DFT results

When interstitial O at the asymmetric 52.2° grain boundary (3 -4 0)/(2 -11 10) (Σ75) in fcc Cu (site ranked 2 of 96 from the most stable by a learned potential, 1.04 solute atoms per nm²) is calculated with RPBE (remark: not checked against measurements), the energy change on moving the solute from its most stable site in bulk Cu to this site (negative if bound) is -0.98 eV.